crystal, space group, method, remark, mixing energy relative to BaSrHf2O6 and BaSrZr2O6 in the P4/mmm structure [meV/atom]
Ba2Sr2HfZr3O12, P4mm, MACE-MPA-0+D3(BJ) (machine-learned potential), doubtful: the cell and its end members may not have kept one structure, 0.763